{"compound": "Ga₂Mg₃Rh", "space_group": "Immm", "method": "r2SCAN meta-GGA", "density of states within about 0.2 eV of the Fermi energy [states/eV per atom]": 0.433}
{"compound": "C₇Si₅", "space_group": "Pmm2", "system": "Bi incorporated on the Si sublattice (site 4 of 5), sublattice concentration 1/20", "method": "HSE06 hybrid DFT", "density of states within about 0.4 eV of the Fermi energy [states/eV per atom]": 0.117}
{"compound": "VPd3Te8", "space_group": "C2/m", "system": "P substituting for Te (site 1 of 3), 1 in 24", "method": "HSE06 hybrid DFT", "remark": "not the ground state; doubtful: the cells may be in different spin or electronic states, so their differences needn't come from the stated change", "total spin magnetic moment of the cell [Bohr magnetons]": 5.764, "largest atomic spin magnetic moment [Bohr magnetons]": 2.058}
{"compound": "AlB2-type manganese diboride", "space_group": "P6/mmm", "system": "Cu incorporated on the Mn sublattice, sublattice concentration 1/8", "method": "r2SCAN meta-GGA", "lattice constant a [angstrom]": 3.011, "c-axis lattice parameter [angstrom]": 3.060, "⟨dNN⟩ (dopant site, 12-fold coordination) [angstrom]": 2.317, "relative change in mean atomic volume [%]": 1.363}